* single Sc atom on freestanding pristine monolayer 1T-PtSe₂, adsorbed state, relaxed: r²SCAN+rVV10 Bader charge of Sc 1.68 e, local magnetic moment on the Sc atom from Hirshfeld partitioning 0.03 μB, net spin magnetization 1 μB, minimum Sc–Se distance 2.53 Å, minimum Sc–Pt distance 2.62 Å
* Ru (P63/mmc), cleavage through a sheet of Sc on Ru sites in the (0001) plane, 3.95 Sc per nm² or 1 per 4 primitive cells of the plane, neutral cell, cut between atomic planes 2.13 Å apart, with Sc on the relaxed surface after cleaving: r2SCAN Bader charge on Sc 1.48 e, minimum Sc-Ru distance 2.751 Å, Sc height above the topmost host atom 0.50 Å
* Sc (single atom) / free-standing pristine 1L GaS, adsorbed state, relaxed: r²SCAN+rVV10 Bader charge of Sc 0.97 e, local magnetic moment on the Sc atom from Hirshfeld partitioning 1.65 μB, net spin magnetization 3 μB, minimum Sc–S distance 2.62 Å, minimum Sc–Ga distance 2.99 Å
* single Sc atom on freestanding monolayer 1H-WS₂ with a V_W defect, adsorbed state, relaxed: r²SCAN+rVV10 Bader charge of Sc 1.69 e, local magnetic moment on the Sc atom from Hirshfeld partitioning 0.08 μB, net spin magnetization 1 μB, minimum Sc–S distance 2.51 Å, minimum Sc–W distance 3.24 Å
* cubic Sc₂O₃, complex of an O vacancy and an O vacancy (VO–VO), charge 0, atom: Sc with 4 O at 2.12 Å, 2.1 Å from the defect: r2SCAN (remark: leaves out electrons in basins with no nucleus) QTAIM atomic charge of Sc in the ground state 1.56 e, defect-induced change in the Bader charge on scandium -0.51 e
* lone scandium atom on a free-standing one-layer h-BN membrane with a 21.8° pentagon/heptagon tilt grain boundary of the B-B bonded type, adsorption from the upper side, relaxed: r²SCAN+rVV10 Bader charge of Sc 0.75 e, local magnetic moment on the Sc atom from Hirshfeld partitioning 1.88 μB, net spin magnetization 3 μB, minimum Sc–N distance 2.38 Å, minimum Sc–B distance 2.57 Å
* AlAs (#216), Sc on Al's site at the intrinsic stacking fault on (111), in the q = 0 charge state: r2SCAN QTAIM charge of Sc in the site adjacent to the fault plane 1.69 e, d_min(Sc–X) at the site nearest the fault plane, X = any neighboring atom 2.599 Å, Bader charge on Sc in the bulk-like region far from the fault 1.69 e, shortest interatomic distance to Sc at a site far from the fault 2.596 Å, ΔV_rel at a site remote from the fault plane 10.7 Å3
* one Sc atom on a substrate-free 1H-MoSe₂ single layer with an isolated Se vacancy in the upper atomic plane of Se, adatom binding site reached from the lower side: r²SCAN+rVV10 Bader charge of Sc 1.47 e, local magnetic moment on the Sc atom from Hirshfeld partitioning 0.55 μB, net spin magnetization 3 μB, minimum Sc–Se distance 2.44 Å
* Sc dissolved interstitially in a-SiCN:H with 39% H, charge q = +1, average of all cells: r2SCAN (remark: the glass is a bond-switching model; an electronic state is unsure) Bader charge of Sc at the migration saddle point 1.48 e, total spin magnetic moment at the top of the migration barrier 0.5 μB, nearest-neighbor distance of Sc at the transition state of migration 1.89 Å, strain energy of the amorphous host at the migration saddle point 3.67 eV
* Sc_i in amorphous Si₃N₄, charge state +3, averaged over the lowest-energy site in each cell: r2SCAN (remark: a learned potential made the glass; the guest binds to a flaw of the glass in some cells) Bader charge of Sc 1.98 e, net spin magnetization 0 μB
* Sc adatom on substrate-free graphene with a V_2 (divacancy) defect, adsorbed state, relaxed: r²SCAN+rVV10 Bader charge of Sc 1.71 e, local magnetic moment on the Sc atom from Hirshfeld partitioning 0.14 μB, net spin magnetization 1 μB, minimum Sc–C distance 2.11 Å
* GaP (F-43m), Sc on Ga's site at the coherent twin boundary on (111), a rotation twin, charge 0: r²SCAN (VASP) QTAIM charge of Sc in the site adjacent to the fault plane 1.7 e, d_min(Sc–P) at the site closest to the fault plane 2.518 Å, distance of the Sc atom from its nominal position when occupying the site nearest the fault plane 0.02 Å, Bader charge on Sc in the bulk-like region far from the fault 1.7 e, minimum Sc–P distance far from the fault plane 2.515 Å, off-site shift Δr(Sc) at a site remote from the fault 0.01 Å
* AlN (#186), Sc on Al's site at the prismatic stacking fault on (11-20), 1/2[11̄01] shift, net charge 0 in units of the elementary charge: r2SCAN QTAIM charge of Sc in the site adjacent to the fault plane 1.89 e, d_min(Sc–X) at the site nearest the fault plane, X = any neighboring atom 2.034 Å, Bader charge on Sc in the bulk-like region far from the fault 1.88 e, shortest interatomic distance to Sc at a site far from the fault 2.039 Å, ΔV_rel at a site remote from the fault plane 7.2 Å3
* Sc_i in amorphous InGaZnO₄, charge state +3, averaged over the lowest-energy site in each cell: r2SCAN (remark: a learned potential made the glass) Bader charge of Sc 2.12 e, net spin magnetization 0 μB
* one Sc atom on a substrate-free 1H-NbS₂ single layer with an isolated S vacancy in the upper atomic plane of S, adsorption from the upper side, relaxed: rev-vdW-DF2 Bader charge of Sc 1.57 e, local magnetic moment on the Sc atom from Hirshfeld partitioning 0.00 μB, net spin magnetization 0 μB, minimum Sc–S distance 2.33 Å, minimum Sc–Nb distance 3.27 Å
* InN (#186), Sc on In's site at the I2 stacking fault on (0001), in the q = 0 charge state: r2SCAN QTAIM charge of Sc in the site adjacent to the fault plane 1.91 e, d_min(Sc–X) at the site nearest the fault plane, X = any neighboring atom 2.108 Å, Bader charge on Sc in the bulk-like region far from the fault 1.92 e, shortest interatomic distance to Sc at a site far from the fault 2.108 Å, ΔV_rel at a site remote from the fault plane -2.5 Å3